Q: What does r²SCAN give for the neutral V_Hf defect in Hf2Be17 (space group R-3m) (periodic cell with 38 atoms)?
A: The average displacement of first-nearest-neighbor atoms away from the defect site is -0.002 Å and the maximum atomic displacement in the host lattice is 0.084 Å.

Task: estimate the B1WC result for the Pb_Ga defect (site 1 of 6) in Ga6InP7 (space group R3m) (substitution level 1/18).
Answer: calculated largest E_g near the Fermi energy 0.672 eV, total magnetic moment per cell 0.999 μB and highest spin moment of any atom 0.114 μB

Q: What does GGA-PBEsol give for the neutral V_Zr defect (site 1 of 2) in Zr2Hf3CN4 (space group R3m) (30-atom supercell, referenced to the pure elements)?
A: The defect formation energy is 3.3 eV.

Q: What does GGA-PBEsol give for the (11-20) surface plane of Mo5Ta (space group P-3m1) (film thickness 4.5 Å)?
A: The average DOS within approximately ±0.2 eV of the Fermi level is 1.198 states/eV per atom.

Q: What does GGA-PBEsol give for the (001) surface of Pt2Ag (space group P21/m) (8.3 Å film)?
A: The WF is 4.8 eV.

Task: estimate the rVV10 result for CoIrZr2 (space group Cmcm).
Answer: average DOS within approximately ±0.4 eV of the Fermi level 0.616 states/eV per atom

Q: What does r²SCAN give for a neutral Ba vacancy (9-fold site) in Ba3InSe4Cl (space group I4/mcm) (36-atom cell)?
A: The average displacement of first-nearest-neighbor atoms away from the defect site is 0.069 Å and the maximum atomic displacement in the host lattice is 0.230 Å.

Task: estimate the r²SCAN result for the neutral H_i defect in BiSnInAu3 (space group R3) (periodic cell with 24 atoms).
Answer: average DOS within approximately ±0.4 eV of the Fermi level 0.380 states/eV per atom